First-principles data

KCrV₂O₇(112̄) [P2/c], a half-occupied layer of O termination above a half-occupied layer of O and O, from the bulk band edges | HSE06 | ionization potential: 7.74 eV
CoGa2F9 [C2/m], (110) surface, ending in half a plane of F over GaF, from the bulk band edges | r2SCAN+U | ionization potential: 11.08 eV
4H-BaSrMn₂O₆(101̄2), a half-occupied layer of O termination above Mn, from the bulk band edges | r2SCAN+U | ionization potential: 6.17 eV
BaGeF₆(145̄0) [R3̄], F (out of BaGeF₂) termination above a half-occupied layer of F, a half-occupied layer of F, BaGeF (out of BaGeF₂) and 2 F, from the bulk band edges | HSE06 | ionization potential: 10.93 eV
Y₄GeO₈(010) [Pnma], a half-occupied layer of O termination above a half-occupied layer of Y, a half-occupied layer of Y, a half-occupied layer of O and O, from the bulk band edges | r2SCAN | ionization potential: 4.98 eV
Nd₃CuSnS₇(0001) [P6₃], a half-occupied layer of S termination above S, from the bulk band edges | r2SCAN (remark: 4f levels left out) | ionization potential: 5.57 eV
chalcopyrite BeGeN₂(110), BeGeN₂ termination above BeGeN₂, from the bulk band edges | HSE06 | ionization potential: 7.02 eV
Ge₄TeSe₃(100) [Pmn2₁], Ge₂Se₂ termination above Ge₂TeSe, from the bulk band edges | r2SCAN+rVV10 | ionization potential: 4.54 eV
Ba₃P₂(110) [Ia3̄], Ba₂P termination above Ba, from the bulk band edges | r2SCAN+rVV10 | ionization potential: 3.11 eV
Ba3Si6O12N2 [P-3], (0001) surface, ending in half a plane of Ba over Ba and 3 O, from the bulk band edges | HSE06 | ionization potential: 5.19 eV
CrF5 [Pbcm], (100) surface, ending in F over F and Cr, from the bulk band edges | HSE06 | ionization potential: 10.97 eV
GaAlS₃(010) [Cc], GaAlS₃ termination above GaAlS₃, from the bulk band edges | r2SCAN | ionization potential: 6.42 eV
Tl2SnAs2S6 [P-3], (10-11) surface, ending in S over Tl, from the bulk band edges | HSE06 | ionization potential: 6.17 eV
ReOF4 [C2/c], (100) surface, ending in half a plane of F over F, 2 F, Re, OF, Re and OF, from the bulk band edges | r2SCAN+rVV10 | ionization potential: 7.43 eV
Sr₂HfS₄(111) [Pbam], 2 S termination above Sr, from the bulk band edges | HSE06 | ionization potential: 4.78 eV
Sr₃LaP₃(210) [P2₁3], SrLa termination above P, from the bulk band edges | HSE06 | ionization potential: 3.34 eV